Computed values

r²SCAN predicts that Cs2ZrBr5Cl (I4mm) (remark: doubtful) has a hole eff. mass (directional harmonic avg.) of 1.351 mₑ.
HSE predicts that CsK2AsO4 (I-42m) (-0.5% uniaxial strain along [110]) has an electron effective mass m* of 0.43 mₑ.
PBEsol+SOC gives RbIn₂TiCl₆ (#146) ((0001) in-plane biaxial strain of +1.5%) a magnetization M of 0.1 μ_B/atom.
PET-MAD-S 1.6+D3(BJ) (machine-learned potential) predicts that In₂Ga₄Te₅Se (#8) has a modulus of rigidity (Hill average) of 14.62 GPa, an E_Hill of 36.62 GPa and a Poisson's ratio (Hill) of 0.253.
r2SCAN-L predicts that MgCd₅Se₃Te₃ (#6) has an atomic volume of 32 Å3/atom.
r²SCAN gives AlScGe₂O₇ (#5) an atomic volume of 11 Å3/atom.
GGA-PBEsol predicts that SrSnS3 (Cmcm) has a bulk modulus of 62 GPa.
GGA-PBEsol predicts that CoCu₂ (#11) (remark: not the ground state) has a ΔE_f of 0.2 eV atom⁻¹.
GGA-PBEsol gives wurtzite HgSe (P63mc) an E − E_rocksalt of -85.69 meV atom⁻¹.
DFT-LDA gives CoNi₂Zn (#123) a mean density of states in a window of roughly ±0.2 eV centred on E_F of 0.925 states/eV per atom, a ⟨v_F⟩ of 2.907 10⁵ m/s, a near-E_F spin polarization of -56.05 % and a largest single-site spin moment (m_max) of 1.613 Bohr magnetons.
HSE gives Na₂MgH₄ (#139) a calculated direct band gap of 5.037 eV, a modulus of rigidity (Hill average) of 24.50 GPa, an E_Hill of 58.52 GPa, a second-order elastic constant C12 of 12.94 GPa, a second-order elastic constant C13 of 19.27 GPa and a second-order elastic constant C33 of 60.09 GPa.
PET-OMAD-S (machine-learned potential) gives Ag₇Al (#47) a ΔE_f of 0.0 eV atom⁻¹.